Within LAK on r²SCAN geometries, an O atom (bonded to 3 Ga; 3.41 Å from the defect) at interstitial H (charge -1; as a hydroxyl; nearest metals Ga at 2.4 Å, Ga at 2.4 Å, Ga at 2.5 Å, In at 2.7 Å and In at 2.9 Å) in amorphous 1:4:1 indium-gallium-zinc oxide (remark: such values missed their lab check; a learned potential made the glass; metals trap two of the electrons, and in HSE06 such forms are almost never as stable as charge +1; includes a lasting rearrangement of the glass) is found to have a C_Q(¹⁷O) of 4.15 MHz.
Within DD-r²SCAN + one-dimensional multiphonon theory with HSE06 coupling, an interstitial Fe atom in 4H-SiC (net spin 0 μB at charge +2 and 1 μB at charge +1, in a metastable form at charge +1) (remark: a lower electronic state was found; from an extrapolated curve; other routes probably dominate; such values missed their lab check badly, and real capture can be far faster) is found to have a σn (direct multiphonon, 300 K, q = +2) of 1.2e-23 cm².
Within LAK + Boltzmann transport with a constant relaxation time, MgAl2Si2 [P-3m1] (r2SCAN structure) (remark: the same calculation in r2SCAN missed its lab check on Hall coefficients for a constant mean free path) is found to have a low-field Hall coefficient R0 for H ∥ a at T = 295 K of -77.8 ×10⁻¹⁰ m³/C, a RH (ordinary, B → 0, B ∥ c, T = 295 K, negative if electron-like) of -115 ×10⁻¹⁰ m³/C and a direction-averaged ordinary low-field Hall coefficient RH at 295 K (negative for electrons) of -90.0 ×10⁻¹⁰ m³/C.
oxygen-doped wurtzite AlN (6.25% of the anion sites) with 2.08% compensating cation vacancies (stress-free, Al47N45O3 cell, single domain) was studied in DFT (LDA) (remark: not checked against measurements), where its elastic stiffness C11 equals 378 GPa, its elastic stiffness C12 equals 138 GPa, its elastic stiffness C13 equals 110 GPa, its elastic stiffness C33 equals 351 GPa and its elastic stiffness C44 equals 111 GPa.
polar o-Hf₀.₅Zr₀.₅O₂ co-doped with cation-site V (12.5%) and anion-site N (6.25%) (stress-free, one quasi-random Hf14Zr14V4O60N4 cell, single domain, axis 1 the long one and 3 along the polarization as counted from fluorite) was studied in DFT (LDA) (remark: not checked against measurements), where its elastic stiffness C44 equals 77 GPa, its elastic stiffness C55 equals 56 GPa and its elastic stiffness C66 equals 99 GPa.
(001)-oriented polar orthorhombic Hf₀.₅Zr₀.₅O₂ (space group Pca2_1) between short-circuited (110)-oriented copper electrodes (8 cation planes thick, ordered alloy, fcc Cu strained to fit the film, abrupt single-domain model, polarization counted from cubic fluorite) was studied in r²SCAN+rVV10 (remark: the same calculation in HSE06 missed its lab check), where its electron SBH at the interface on the tail side of the polarization vector equals 1.91 eV, its electron SBH at the interface on the head side of the polarization vector equals 2.05 eV, its hole barrier height for polarization directed away from the interface equals 2.69 eV and its p-type SBH (polarization into the interface) equals 2.55 eV.
Si impurity in cubic ZrN [Fm3̄m, #225] (rich limits set by the pure elements or spontaneous vacancies, ignoring other compounds) was studied in optB86b-vdW on r²SCAN geometries (remark: not checked against measurements; this route is in doubt), where its Q_int (equilibrium, Zr-rich, from the most stable site) equals 7.66 eV and its Q_int (equilibrium, N-rich, from the most stable site) equals 8.34 eV.
A freestanding 1.7 nm thick membrane with (001) surface orientation, made of orthorhombic TiSi₂ [Fddd, #70] (with a the shortest axis and c the longest, 8 atomic layers) was studied in DFT-r2SCAN, where its relaxed d_1,2 (top layer = 1) equals 2.121 angstrom, its relaxed d_2,3 (top layer = 1) equals 2.143 angstrom and its relaxed d_3,4 (top layer = 1) equals 2.121 angstrom.
Within DFT-r2SCAN, a C substitutional paired with a Ga substitutional in diamond cubic Si [Fd3̄m, #227] (charge -1) (remark: such values missed their lab check; one k-point can split like atoms by about 0.3 eV; the frozen core may make Si's shifts 10 to 20% too large) is found to have an initial-state Si 2p core-level binding-energy shift relative to the perfect crystal, averaged over 3 atoms 2.5 Å from the defect center of 0.26 eV, an initial-state Si 2p core-level binding-energy shift relative to the perfect crystal, averaged over 3 atoms 3.1 Å from the defect center of -0.64 eV, an initial-state Si 2p core-level binding-energy shift relative to the perfect crystal, averaged over 5 atoms 3.8 Å from the defect center of -0.21 eV, an initial-state Si 2p core-level binding-energy shift relative to the perfect crystal, averaged over 5 atoms 4.1 Å from the defect center of -0.38 eV and an initial-state Si 2p core-level binding-energy shift relative to the perfect crystal, averaged over 3 atoms 4.6 Å from the defect center of -0.24 eV.
Within LAK + Landauer transport, the asymmetric 38.8° grain boundary (-8 -11 10)/(16 -5 -2) (Σ95) in bcc Mo (remark: the same calculation in r2SCAN missed its lab check) is found to have an area-specific resistance of 0.963 fΩ m², a R̄ (incident from (8̄ 1̄1 10) grain) of 52.5 %, a R̄ (incident from (16 5̄ 2̄) grain) of 53.6 % and an area-normalized Landauer conductance of 0.5505 ×10¹⁵ S/m².
Within ωB97M-V//r²SCAN+rVV10 with a CCSD(T) cluster correction, the etch step (*O)2SiF(OH) + HCl(g) → (*O)2SiClF + H2O(g) (HCl replacing OH) on amorphous SiO₂ with an OH coverage of 4.1 nm⁻² (at a site where one Si atom starts bonded to F at 1.59, O at 1.59, O at 1.61, O at 1.63 Å, 1.45 nm² cell) (remark: r2SCAN+rVV10 missed its lab check on barriers; one patch of a glass that a learned potential made; one site of one small amorphous model; the reference surface relaxed to a lower form; the surface is metastable, as it has a lower form) is found to have an activation barrier relative to the adsorbed state of 0.96 eV, an energy of the transition state relative to the isolated reactants of 0.66 eV, an ETS − E_products(ads) of 0.84 eV and a maximum energy climb along the path through desorption, from any state to a later one of 0.96 eV.
Within DD-r²SCAN, Cu replacing Zr in m-ZrO₂ (in its lowest form at each charge) (remark: not checked against measurements) is found to have a (3-/2-) charge transition level above the VBM of 4.78 eV, a pressure derivative of the (-2/-3) level position above the valence-band maximum of 41 meV/GPa and a linear pressure coefficient of E_CBM − ε(-2/-3) of -39 meV/GPa.
Within ωB97M-V//r²SCAN+rVV10, the reaction In(CH3)2* → InCH3* + CH3* (decomposition of an adsorbed fragment; the group's CH3 moves to a surface Ga atom that is three or more bonds from its site, and its In atom bonds to a surface N atom that is two bonds from its site) at two bonded surface atoms (Ga-H and N-In(CH3)2) on otherwise adsorbate-free GaN(101̄0) surface (1.32 nm² cell) (remark: r2SCAN+rVV10 missed its lab check on barriers; the surface rearranged as it relaxed) is found to have an Ea of 0.17 eV and a reverse barrier of 0.36 eV.
The reaction O-H* + Ru(EtCp)(dmpd) → O-Ru(EtCp)* + Hdmpd (first ligand exchange; dmpd = 2,4-dimethylpentadienyl) on hydroxylated monoclinic HfO2(-111), with 2.3 terminal OH and 2.3 bridging OH per nm² (1.31 nm² cell) was studied in rev-vdW-DF2//r²SCAN+rVV10 (remark: not checked against measurements), where its E_ads of the unreacted molecule (negative = bound) equals -0.87 eV, its reaction energy ΔE, separated reactants → separated products equals 1.25 eV, its E_rxn at the most stable site found (separated products vs. separated reactants) equals 0.32 eV, its product-complex energy relative to the separated reactants (products adsorbed, not yet desorbed) equals -0.33 eV and its desorption energy of the gaseous product equals 1.58 eV.
Within transition-state theory on RPBE//r²SCAN+rVV10, the reaction Cl* + H* → HCl(g) (recombinative desorption) at neighbouring atoms of two dimers in one row (Si-Cl and Si-H) on otherwise clean 2×1 surface of fully strained Si₀.₅Ge₀.₅(001) on Si, in-plane strain −2.0% (2.36 nm² cell) (remark: r2SCAN+rVV10 missed its lab check on barriers; one random arrangement of the alloy; the products lie above the transition state; the saddle may be that of another motion) is found to have a lg(k/s⁻¹) at 400 °C of -1.1, a lg(k/s⁻¹) at 600 °C of 2.4, a lg(k/s⁻¹) at 800 °C of 4.7 and a lg(k/s⁻¹) at 1000 °C of 6.2.
Within B2GP-PLYP-D3(BJ)//ωB97X-D3(BJ), the gas-phase dissociative electron attachment e⁻ + Ir(MeCp)(C2H4)2 → Ir(MeCp)(C2H4)⁻ + C2H4 (remark: not checked against measurements) is found to have a thermochemical threshold Eth(0 K) of 1.44 eV.
Within ωB97M-V//ωB97X-D3(BJ), the gas-phase dissociation GaCl2(OH2)⁺ → GaCl2⁺ + H2O (remark: not checked against measurements) is found to have a ΔE_diss(0 K) of 1.75 eV.
Hf₀.₅Zr₀.₅O₂:(Lu,Nb) in the polar Pca2₁ phase, on 12.5% and 12.5% of cation sites respectively (stress-free, one quasi-random Hf12Zr12Lu4Nb4O64 cell, single domain, axis 1 the long one and 3 along the polarization as counted from fluorite) was studied in r²SCAN+rVV10 (remark: not checked against measurements), where its piezoelectric stress coefficient e33 equals -1.61 C/m², its piezoelectric stress coefficient e31 equals -2.05 C/m², its piezoelectric stress coefficient e32 equals -1.81 C/m², its piezoelectric stress coefficient e15 equals -0.31 C/m² and its piezoelectric stress coefficient e24 equals 0.76 C/m².
Within DFT-r2SCAN, an In atom (neighbours O at 2.04, 2.06, 2.10, 2.25 and 2.41 Å; nearest metal Ga at 3.29 Å) in amorphous InGaZnO4 (cooled at 270 K/ps) (defect-free, quenched sample 6) (remark: not checked against measurements; a learned potential made the glass) is found to have an In 1s binding energy shift without final-state effects, relative to the In average in the defect-free film of -0.04 eV.
The reaction HfCp(NMe2)3 → C11H22HfN3* + H* (by C-H scission; HfCp(NMe2)3 = (cyclopentadienyl)tris(dimethylamido)hafnium) at a full inhibitor layer of benzenethiol (bound by PhSH → C6H5S* + ½ H2; 5.4 per nm²), less one molecule per cell, on pristine Cu(111) (1.48 nm² cell, gas at 10 Pa) was studied in transition-state theory on r²SCAN+rVV10 (remark: not checked against measurements; a higher saddle may lie on the way; a product has no bond to the surface, and might desorb; a surface atom is drawn up, over an unknown barrier; an unconfirmed saddle; with estimated vibrations), where its log10 of the site-normalized net reaction rate in s⁻¹ at 150 °C, with competing channels neglected equals -29.7, its log10 of the site-normalized net reaction rate in s⁻¹ at 250 °C, with competing channels neglected equals -24.5 and its log10 of the site-normalized net reaction rate in s⁻¹ at 350 °C, with competing channels neglected equals -21.0.
an isolated AlN(112̄0) slab of 10 cation planes built from the P6_3mc wurtzite phase (bare) was studied in r²SCAN on r²SCAN+rVV10 geometries (remark: not checked against measurements), where its surface energy σ (mean of both faces) equals 2.54 J/m2, its energy above the bulk wurtzite phase (P63mc) equals 423.7 meV per cation and its absolute electrostatic potential energy difference between the vacuum regions on either side of the slab equals 0.00 eV.
gaseous Cr(PF3)3⁺ (cation of: tris(trifluorophosphine)chromium) was studied in ωB97M-V//ωB97X-D3(BJ), where its spin multiplicity of the lowest electronic state equals 6.
The reaction Ru(tmm)(CO)3 → C7H5O3Ru* + H* (by C-H scission; Ru(tmm)(CO)3 = tricarbonyl(trimethylenemethane)ruthenium) at a full inhibitor layer of acetylacetone (enol) (bound by Hacac → C5H7O2* + ½ H2; 2.7 per nm²) on pristine W(110) (1.48 nm² cell) was studied in rev-vdW-DF2//r²SCAN+rVV10 (remark: not checked against measurements; the top may be a constrained point on the way into the layer), where its apparent barrier (transition state vs. separated reactants) equals 2.43 eV and its inhibitor-induced shift in transition-state energy (inhibited minus uninhibited surface, each at its best site) equals 7.43 eV.
The reaction [C6H4N3]* + MoO2Cl2 → Cl* + [C6H4N3]MoO2Cl* at a full inhibitor layer of benzotriazole (bound by benzotriazole → C6H4N3* + ½ H2; 5.0 per nm²), less one molecule per cell, on bare TiN(100) slab (1.78 nm² cell) was studied in r²SCAN+rVV10 (remark: not checked against measurements; an unconfirmed saddle; its electronic state is in doubt), where its activation energy from the adsorbed state equals 1.35 eV.